DFT results

compound	system	method	remark	result
gas-phase reaction of AlCl3 with CH3C(O)OH to form Al(CH3C(O)O)Cl2 by proton transfer and HCl elimination	-	PW6B95-D3(BJ)//ωB97X-D3(BJ)	-	ΔHr(T = 298 K) -69.0 kJ/mol
bimolecular gas-phase addition step SiH2Cl2 + CrO2Cl2 → CrO(SiH2ClO)Cl3	-	PW6B95-D3(BJ)//ωB97X-D3(BJ)	not checked against measurements	ΔHr(T = 298 K) 62.2 kJ/mol
Ta(CH3O)5 + CH3 → Ta(CH3O)4(HCHO) + CH4 (abstraction, gas phase)	-	PBE0-D3(BJ)//ωB97X-D3(BJ)	the same calculation in ωB97M-V missed its lab check on transition metals' reaction enthalpies	ΔHr(T = 298 K) -51.0 kJ/mol
reaction Rh(hfac)(CO)2 + H2O2 → Rh(OOH)(CO)2 + Hhfac in the gas phase	Hhfac: hexafluoroacetylacetone (enol), hfac: hexafluoroacetylacetonate	PBE0-D3(BJ)//ωB97X-D3(BJ)	the same calculation in ωB97M-V missed its lab check on transition metals' reaction enthalpies	ΔHr(T = 298 K) 96.6 kJ/mol
gas-phase ligand-exchange reaction ZrH3Cl + SiH4 → ZrH4 + SiH3Cl	-	PBE0-D3(BJ)//ωB97X-D3(BJ)	not checked against measurements	ΔHr(T = 298 K) 138.2 kJ/mol
gas-phase ligand exchange Ru(acac)2(CO)2 + Al(CH3)2Cl → Ru(acac)Cl(CO)2 + Al(acac)(CH3)2	acac: acetylacetonate	r2SCAN-D4//ωB97X-D3(BJ)	not checked against measurements	ΔHr(T = 298 K) -24.9 kJ/mol
gas-phase ligand-exchange reaction Ir(CH2CHCH2)(CO)3 + SiH3N(CH3)2 → Ir(N(CH3)2)(CO)3 + SiH3CH2CHCH2	-	ωB97M-V//ωB97X-D3(BJ)	not checked against measurements	ΔHr(T = 298 K) 93.6 kJ/mol; free enthalpy of reaction ΔrG at 100 °C and 1 bar 87.7 kJ/mol; free enthalpy of reaction ΔrG at 200 °C and 1 bar 86.3 kJ/mol; free enthalpy of reaction ΔrG at 300 °C and 1 bar 85.0 kJ/mol; free enthalpy of reaction ΔrG at 400 °C and 1 bar 83.7 kJ/mol
gas-phase protolysis SiH(N(CH3)2)3 + CH3SH → SiH(N(CH3)2)2(SCH3) + HN(CH3)2	-	r2SCAN-D4//ωB97X-D3(BJ)	-	ΔHr(T = 298 K) 1.3 kJ/mol
gas-phase ligand exchange between Sn(N(CH3)2)4 and Si2H6 yielding Sn(N(CH3)2)3(SiH3) and SiH3N(CH3)2	-	PW6B95-D3(BJ)//ωB97X-D3(BJ)	not checked against measurements	ΔHr(T = 298 K) -68.9 kJ/mol
gas-phase oxidative addition of H2S to PtCl2(CO)2 to form PtH(SH)Cl2(CO)2	-	PW6B95-D3(BJ)//ωB97X-D3(BJ)	the same calculation in ωB97M-V missed its lab check on transition metals' reaction enthalpies	ΔHr(T = 298 K) 109.8 kJ/mol
gas-phase protolysis Ni(tmeda)Cl2 + H2O2 → Ni(tmeda)(OOH)Cl + HCl	tmeda: tetramethylethylenediamine	PBE0-D3(BJ)//ωB97X-D3(BJ)	the same calculation in ωB97M-V missed its lab check on transition metals' reaction enthalpies	ΔHr(T = 298 K) 79.4 kJ/mol
the gas-phase ligand exchange Al(CH3CH(CH3)O)(CH3)2 + Ga(CH3)3 → Al(CH3)3 + Ga(CH3CH(CH3)O)(CH3)2	-	ωB97M-V//ωB97X-D3(BJ)	not checked against measurements	ΔHr(T = 298 K) 57.3 kJ/mol; free enthalpy of reaction ΔrG at 100 °C and 1 bar 60.4 kJ/mol; free enthalpy of reaction ΔrG at 200 °C and 1 bar 61.0 kJ/mol; free enthalpy of reaction ΔrG at 300 °C and 1 bar 61.6 kJ/mol; free enthalpy of reaction ΔrG at 400 °C and 1 bar 62.2 kJ/mol